{"compound": "Ru(0001): BHOC(CF3)(CHC(CF3)(O))* -> BOC(CF3)(CHC(CF3)(O))* + H*", "method": "RPBE//rev-vdW-DF2", "forward activation barrier from the adsorbed reactant [eV]": 0.21}